crystal	case	theory	remark	shortest bond from adsorbate C to surface Mo [Å]
dicobalt hexacarbonyl tert-butylacetylene adsorbed on Mo(110), with half a layer of O in threefold hollows (2×1)	0.55 intact molecules per nm²	vdW-DF2	at best metastable, as a reacted form is lower in r2SCAN+rVV10	2.26